Simulation summary

monoclinic zirconia in P2_1/c, monoclinic, Y–H complex (Y_Zr–H_i), charge -1, spin 1/2, about C1 symmetry, nucleus: Zr with 7 O at 2.08 to 2.26 Å, 3.24 Å from the atom with the most spin
functional: PBEsol on HSE06 geometries
remark: hardly checked against measurements for such a metal; this charge is never the stable one; much of the isotropic part may be the PAW potential's error; the isotropic part is numerically unsure by about 3 MHz; the orbital term is left out, and may be large; the isotropic part lacks core polarization
⁹¹Zr Fermi contact term A_iso: 19.5 MHz